Calculated properties

Crystal, System, Method, Maximum Cl-Y-P angle [deg]
gaseous YCl3(PMe3)⁻, "doublet, anion of: trichloro(trimethylphosphine)yttrium", ωB97X-D3(BJ), 165